Simulation summary

According to HSE, the complex formed by a native O interstitial and a native O interstitial in monoclinic hafnium oxide (P2$_1$/c, No. 14) (most favourable atomic arrangement for each defect charge) (remark: not checked against measurements) has a relaxation volume at charge +1, Fermi level at the top of the valence band of 8.8 Å³ and a relaxation volume in charge state +1 with the Fermi level at the conduction band minimum of 8.8 Å³.
At the rev-vdW-DF2 level, an ordered monolayer of the phosphonic acid C12H11O3P (R-PO(OH)2 → RPO3H* + ½ H2, R = biphenyl-4-yl) on adsorbate-free Cu(100) surface (remark: not checked against measurements; a small difference, which magnifies errors) shows an incremental reaction energy per added molecule (3.94 → 4.51 nm⁻², negative if exothermic) of -1.6 eV.
At the HSE06 on r2SCAN geometries level, InGaZnO$_4$:H (R3m, 2.78% substitution on the O site, [H] = 1.4×10²¹ cm⁻³) (crystal with Ga and Zn in separate layers, periodic array of neutral dopants, site beside 1 Ga and 3 Zn, at the undoped r2SCAN lattice, site symmetry m, no spin-orbit coupling) (remark: this method missed its lab check) shows a calculated energy gap change of the dopant-free host with an equal number of excess electrons in a homogeneous neutralizing background of -0.130 eV, a shift of the absorption edge to higher energy in the dopant-free host with the same number of extra electrons in jellium of 1.257 eV, an optical mass of the pristine host at the same free-electron density with compensating jellium of 0.443 m₀ and an unscreened Drude plasma energy with the dopants replaced by jellium at the same free-electron density of 2.06 eV.
According to PBE0-D3(BJ), the gas-phase reaction La(NHtBu)3 → La(NHtBu)2 + NHtBu has a La-L bond length in the reactant (L = leaving ligand, bound through N) of 2.284 angstrom, an overall Wiberg-Mayer bond order between the leaving ligand and the rest of the complex of 1.01, a relaxed force constant of the bond that breaks of 176 N/m, a Bader fragment charge of the leaving ligand before dissociation of -0.67 e and an electronic dissociation energy to unrelaxed fragments of 371 kJ mol⁻¹.